Simulation summary

According to TPSS, HfV2B6 [R-3m] (remark: doubtful: it includes the strain energy of another functional's geometry) has an energy relative to the composition-weighted average of HfB2 and VB2 in their P6/mmm forms of 78.41 meV/atom.